DFT results

Q: What does r2SCAN+rVV10 give for SrLa4Bi5 [Immm, #71]?
A: The density of states at the Fermi level is 0.46 per eV per atom.

Q: What does DFT (r2SCAN) give for SrAu4 [C2/m]?
A: The density of states at the Fermi level is 0.29 per eV per atom.